r2SCAN+SOC gives Mo$_{\mathrm{Sn}}^{0}$ (3-fold site) in Mo1 S4 Sn3 Te4 (No. 8) (24 atoms per supercell) a DOS within ~0.4 eV of E$_F$ of 0.458 states/eV per atom.
HSE06 hybrid DFT gives P$_{\mathrm{O}}$ (next to 2 Ir and 1 Mg) in Ir1 Mg1 O4 (No. 30) (sublattice concentration 1/16) (remark: doubtful: the cells may be in different spin or electronic states, so their differences needn't come from the stated change) a DOS within ~0.4 eV of E$_F$ of 0.275 states/eV per atom.
DFT (PBEsol) gives Sr$_{\mathrm{i}}^{0}$ in Ag3 Al4 Au1 Sr2 (No. 115) (30 atoms per supercell) a DOS within ~0.4 eV of E$_F$ of 0.438 states/eV per atom.
HSE06 hybrid DFT predicts that Sr2CaPd4Sb3 (C222) has a DOS within ~0.4 eV of E$_F$ of 0.345 states/eV per atom.
AM05 predicts that P$_{\mathrm{N}}$ in Ag1 Ba2 N1 Rh1 (No. 123) (sublattice concentration 1/6) has a DOS within ~0.4 eV of E$_F$ of 0.426 states/eV per atom.
r2SCAN meta-GGA gives Va$_{\mathrm{Pd}}^{0}$ in Ca1 Ga2 Pd1 Pt1 (No. 119) (25 atoms per supercell) a DOS within ~0.4 eV of E$_F$ of 0.425 states/eV per atom.
DFT (PBEsol) predicts that Sn4As3S (Cmmm) has a DOS within ~0.4 eV of E$_F$ of 0.417 states/eV per atom.
DFT (PBEsol) gives a neutral O vacancy in LaIr2O6 (P-31m) (27-atom cell) a DOS within ~0.4 eV of E$_F$ of 0.729 states/eV per atom, a near-E$_F$ spin polarization of -6.19 %, a total magnetic moment per cell of 4.33 Bohr magnetons and a maximum spin magnetic moment on a single atom of 0.444 Bohr magnetons.
HSE06 hybrid DFT gives Pb$_{\mathrm{Ir}}$ in Ir1 Mo3 (No. 223) (12.5% Pb substitution) a DOS within ~0.4 eV of E$_F$ of 0.812 states/eV per atom.
r2SCAN meta-GGA predicts that Ag1 Co1 Cu6 (No. 123) has a DOS within ~0.4 eV of E$_F$ of 0.350 states/eV per atom, a near-E$_F$ spin polarization of -21.60 % and a maximum spin magnetic moment on a single atom of 1.765 Bohr magnetons.
DFT (PBEsol) gives Ta$_{\mathrm{Nb}}$ in Cr3Si-type Nb$_3$Al (sublattice concentration 1/24) a DOS within ~0.4 eV of E$_F$ of 1.246 states/eV per atom.
TM gives ordered Ir$_2$RhCoAl$_{3.75}$Ga$_{0.25}$ (No. 160) a DOS within ~0.4 eV of E$_F$ of 0.376 states/eV per atom.
vdW-DF2 gives Pb$_{\mathrm{In}}$ in In1 Mg3 (No. 194) (sublattice concentration 1/12) a DOS within ~0.4 eV of E$_F$ of 0.431 states/eV per atom.
HSE06+D3(BJ) predicts that S$_{\mathrm{Sn}}^{0}$ in S3 Sn1 Te1 V1 (No. 156) (24 atoms per supercell) has a DOS within ~0.4 eV of E$_F$ of 0.157 states/eV per atom, a near-E$_F$ spin polarization of 46.16 %, a total magnetic moment per cell of 6.079 Bohr magnetons and a maximum spin magnetic moment on a single atom of 1.705 Bohr magnetons.
DFT (PBEsol) predicts that S$_{\mathrm{N}}$ in Fe6 Ga2 N1 (No. 123) (sublattice concentration 1/4) has a DOS within ~0.4 eV of E$_F$ of 0.903 states/eV per atom, a near-E$_F$ spin polarization of -25.51 %, a total magnetic moment per cell of 36.15 Bohr magnetons and a maximum spin magnetic moment on a single atom of 2.224 Bohr magnetons.
TASK gives Na$_{\mathrm{Al}}$ in purple plague (AuAl$_2$) (sublattice concentration 1/32) (remark: doubtful) a DOS within ~0.4 eV of E$_F$ of 0.309 states/eV per atom.
r2SCAN meta-GGA gives S$_{\mathrm{N}}$ in In3 La9 N2 (No. 164) (sublattice concentration 1/4) a DOS within ~0.4 eV of E$_F$ of 0.825 states/eV per atom.
WC gives O$_{\mathrm{i}}^{0}$ in Hf5 Si4 (No. 162) (54 atoms per supercell) a DOS within ~0.4 eV of E$_F$ of 0.446 states/eV per atom.
TM gives Ba2 La1 O3 (No. 12) a DOS within ~0.4 eV of E$_F$ of 0.272 states/eV per atom.
mBEEF gives Bi3 Y4 (No. 220) a DOS within ~0.4 eV of E$_F$ of 0.923 states/eV per atom.
DFT (PBEsol) gives Ag1 Au2 Cu1 Sn2 (No. 67) a DOS within ~0.4 eV of E$_F$ of 0.320 states/eV per atom, an isotropic shear modulus μ (Hill approximation) of 29.37 GPa, a polycrystalline Young's modulus (Hill) of 80.46 GPa, a VRH Poisson's ratio of 0.370, a polycrystalline P-wave velocity of 3.470 km/s and a transverse acoustic velocity v$_T$ in polycrystalline form of 1.576 km/s.
mBEEF gives Ag5 Al3 Sr2 (No. 21) a DOS within ~0.4 eV of E$_F$ of 0.320 states/eV per atom.
r2SCAN+rVV10 gives a neutral Fe vacancy (next to 6 Fe, 3 Nb and 3 Y) in YNb3Fe8 (P3m1) (36-atom cell) a DOS within ~0.4 eV of E$_F$ of 0.850 states/eV per atom, a near-E$_F$ spin polarization of 10.17 %, a total magnetic moment per cell of 45.81 Bohr magnetons and a maximum spin magnetic moment on a single atom of 2.661 Bohr magnetons.
optPBE-vdW predicts that Ag1 Cu3 Si4 Zr2 (No. 21) has a DOS within ~0.4 eV of E$_F$ of 0.296 states/eV per atom and an energy of mixing ΔE$_{mix}$ (reference states: ZrCu$_2$Si$_2$ and ZrAg$_2$Si$_2$, both in space group I4/mmm) of 21.10 meV/atom.